Task: estimate the r2SCAN+rVV10//rev-vdW-DF2 result for the reaction SiH3Cl* → SiH3* + Cl* on Si-terminated TaSi2(10-12) precovered with 7.9 Br per nm² (1.53 nm² cell) (remark: not checked against measurements; the surface itself rearranges; an adsorbed state may be short-lived; the layer rearranges into a lower form than its reference; the layer has a lower arrangement that the search missed; may include a further rebuilding of the surface).
Answer: Δ_rE for separately adsorbed species 1.18 eV

Task: estimate the RPBE//rev-vdW-DF2 result for the surface reaction Al(C2H5)2* + RuF5* ⟶ Al(C2H5)2F* + RuF4* on the Al/Ru-terminated RuAl(110) slab (remark: this method puts whole depositions too far uphill).
Answer: Δ_rE for separately adsorbed species -1.37 eV

Task: estimate the rev-vdW-DF2 result for the reaction SiCl3I* → SiCl2I* + Cl* on Ni/Si-terminated NiSi(010) (axes b < a < c) (remark: not checked against measurements).
Answer: Δ_rE for separately adsorbed species -1.33 eV

Q: What does optB88-vdW//rev-vdW-DF2 give for the reaction SiH3CH3* → CH3* + SiH3* on Ni-terminated δ-Ni2Si(100) (axes b < a < c) precovered with 7.6 CH3 per nm² (1.05 nm² cell) (remark: not checked against measurements; the layer rearranges into a higher form than its reference, and a lower one may exist; the search may have missed a lower arrangement of the layer)?
A: The Δ_rE for separately adsorbed species is 1.48 eV.

Task: estimate the r2SCAN+rVV10//rev-vdW-DF2 result for CHCC(O)CHCHCC* → CCCHCHCO* + CHC* on Rh(100) (remark: not checked against measurements).
Answer: Δ_rE for separately adsorbed species -0.86 eV

Task: estimate the r2SCAN+rVV10 result for the reaction O-H* + InMe2(dmp) → O-InMe2* + NMe2Pr (first ligand exchange; dmp = 3-dimethylaminopropyl) on hydroxylated (111) surface of bixbyite-type In2O3, bearing 3.4 bridging OH groups per square nanometre (1.78 nm² cell) (remark: not checked against measurements).
Answer: net reaction energy including product desorption, from separated reactants to separated products -0.79 eV, best-site reaction energy including product desorption, from separated reactants to separated products (best of the sites found) -1.38 eV, energy change from separated reactants to products still adsorbed on the surface -1.63 eV and energy of desorption of the gaseous product 0.84 eV

Task: estimate the rev-vdW-DF2//r2SCAN+rVV10 result for the reaction GaCl3(g) + NH2* → NH(GaCl2)* + HCl(g) (exchange with a surface group; the two bonds swap partners) at a surface Al atom on otherwise H-covered AlN(0001) (H on three top atoms in four, a neighbouring Al bears H, 1.00 nm² cell) (remark: not checked against measurements; the surface rearranged as it relaxed).
Answer: net reaction energy including product desorption, from separated reactants to separated products -0.50 eV

Q: What does r2SCAN+rVV10//rev-vdW-DF2 give for cleavage of AlClI2* into AlI2* + Cl* on a D0₂₃ ZrAl3(110) slab terminated by Al (remark: this method puts whole depositions too far uphill)?
A: The Δ_rE for separately adsorbed species is -0.06 eV.

Q: What does rev-vdW-DF2 give for the reaction CH3CH2I* → CH2CH2I* + H* on Ru(0001) precovered with 9.8 CO per nm² (1.02 nm² cell) (remark: not checked against measurements; an adsorbed state may be short-lived)?
A: The Δ_rE for separately adsorbed species is 0.72 eV.

Task: estimate the r2SCAN+rVV10//rev-vdW-DF2 result for Mo(NH3)(PF3)2* → Mo(PF3)2* + NH3* on the Mo/N-terminated β-Mo2N(001) surface (remark: this method puts whole depositions too far uphill; the program warned about an electronic state).
Answer: Δ_rE for separately adsorbed species -0.16 eV

Q: What does HSE06-D3(BJ)//r2SCAN+rVV10 give for the etch step (*NH)2(*O)SiF + HF(g) + NH3(g) → (*NH)2SiF2 + *OH + NH3(g) (HF breaking the Si-O back bond, with NH3 as the proton's relay; NH in place of two of the site's O neighbours) on low-cristobalite SiO2(101) carrying 4.9 single silanol (≡Si–OH) sites per nm² (1.63 nm² cell) (remark: not checked against measurements)?
A: The reaction energy ΔE_r (free reactants → free products) is 0.12 eV and the ΔE on going from isolated reactants to isolated products at the preferred site among those tested is -0.10 eV.

Q: What does r2SCAN on r2SCAN+rVV10 geometries give for the reaction Hf-N + HCl → Hf-Cl + H-N of one molecule with one Hf-N bond in amorphous Hf2Si2O5N2 (at one 2.17 Å bond picked as typical, with the attacked Hf bonded to 3 N and 5 O, and the leaving N to 1 Si and 3 Hf at angles of 90°, 109° and 125° to the bond) (remark: the same calculation in r2SCAN+rVV10 missed its lab check on reaction energies; a learned potential made the glass; other bonds change too; the search is unsure in glasses with a metal; the molecule falls apart with no barrier; the attacked bond doesn't fully break)?
A: The reaction energy relative to the gas-phase molecule and the pristine glass (negative = exothermic) is 1.85 eV.

Q: What does r2SCAN+rVV10 give for the reaction SiH3* → SiH2* + H* (further dissociation; following SiH4 → SiH3* + H*; the grafted Si is bonded to one Al of the surface) on uncovered Al(111) surface (1.10 nm² cell) (remark: not checked against measurements; other bonds change too)?
A: The reaction energy ΔE is 0.05 eV.

Task: estimate the r2SCAN+rVV10 result for the reaction SiH4(g) → SiH3* + H* (dissociative adsorption) at two atoms of one trimer (bare As and bare As) on GaAs (111)B (clean, 2x2 reconstruction) (1.66 nm² cell) (remark: not checked against measurements; other bonds change too).
Answer: reaction energy relative to the separated reactants 1.23 eV

Q: What does RPBE//r2SCAN+rVV10 give for the etch step ClF3(g) → ClF2 (on a further N) + F (on the site's own Si), with none of the surface's bonds parted (the first reaction of ClF3 near the Si-N back bond of (*N)SiF3; once the site has reacted with 2 HF) on a-Si3N4 with coverages of 4.3 nm⁻² for F and 4.3 nm⁻² for NH (at a site with one Si that starts bonded to F at 1.57, F at 1.58, F at 1.58 and N at 1.67 Å, 1.16 nm² cell) (remark: not checked against measurements; its edge-sharing tetrahedra may be unusually reactive; one patch of a glass that a learned potential made; one site of one small amorphous model; the product is barely a minimum; the surface is metastable, as it has a lower form)?
A: The reaction energy from separated reactants to product is -0.26 eV.

Task: estimate the rev-vdW-DF2 result for the reaction Ni(Me-amd)* → Ni(CH3NC(CH3)NCH2)* + H* on Al-terminated Ni2Al3(10-11) (Me-amd: N,N'-dimethylacetamidinate) (remark: this method puts whole depositions too far uphill).
Answer: Δ_rE for separately adsorbed species -0.23 eV